According to r2SCAN meta-GGA, a defect pair of B incorporated on the Ga sublattice and Sn incorporated on the Ga sublattice in GaAs (charge +1, atom: As with 1 B at 2.17 Å, 2 Ga at 2.51 Å and 1 Sn at 2.63 Å, 2.2 Å from the defect) has a ground-state partial charge on arsenic from Bader analysis of -0.53 e and a defect-induced change in the Bader charge on arsenic of 0.14 e.